DFT results

- Ti8VGe2 in C2/m: r²SCAN N(EF) 0.81 per eV per atom
- Ca3Hg2In in P4/mmm: r²SCAN N(EF) 0.47 per eV per atom
- LiSmEu2O4 in Pnma: r²SCAN N(EF) 0.15 per eV per atom
- La6RhZn in I4/mmm: r²SCAN N(EF) 0.91 per eV per atom
- Y3WAl3Ge2 in P-62m: r²SCAN N(EF) 0.33 per eV per atom
- Zr6FeSe2 in Pnnm: r²SCAN N(EF) 0.69 per eV per atom
- Rb4CrNp3S8 in R-3m: r2SCAN+rVV10 N(EF) 0.16 per eV per atom
- UW3O11 in Pmma: r2SCAN+U N(EF) 0.075 per eV per atom
- Mg6ZnIn3 in P21/m: r²SCAN N(EF) 0.37 per eV per atom
- BaYbCdSb2 in Cmc21: r2SCAN+rVV10 N(EF) 0.26 per eV per atom
- Fe5NiIr4 in P4/mmm: r²SCAN N(EF) 0.37 per eV per atom
- Ca7Au3 in Pbca: r²SCAN N(EF) 0.64 per eV per atom
- TiPd4Al in C2/m: r²SCAN N(EF) 0.48 per eV per atom
- RuOI2 in Immm: r2SCAN+rVV10 N(EF) 0.11 per eV per atom
- Sc3AgAu in Cmcm: r²SCAN N(EF) 0.73 per eV per atom
- Y3Pd2PtSn3 in P-62m: r²SCAN N(EF) 0.33 per eV per atom
- La2Cu3ZnAl4 in P-4m2: r²SCAN N(EF) 0.52 per eV per atom
- Sc4MoAl3 in I4/mmm: r²SCAN N(EF) 0.39 per eV per atom
- BaCa2MgIn4 in R-3m: r²SCAN N(EF) 0.33 per eV per atom
- SrMnGa3 in I-4m2: r²SCAN N(EF) 0.24 per eV per atom
- Ca5Pd2Si in I4/mcm: r²SCAN N(EF) 0.51 per eV per atom
- YCu6O8Cl in Fm-3m: r²SCAN N(EF) 0.11 per eV per atom
- Sr2Au4Zn3Bi in P-4m2: r²SCAN N(EF) 0.40 per eV per atom
- Ti2Zn2In in Cmmm: r²SCAN N(EF) 0.41 per eV per atom